- GaAs, substitutional silicon impurity at the gallium site, charge state +1: DFT (r2SCAN) (remark: such values missed their lab check; one k-point can split like atoms by about 0.3 eV) average change in arsenic 3d binding energy from its perfect-crystal value for 4 atoms 2.4 Å from the defect center (initial-state approximation) 0.58 eV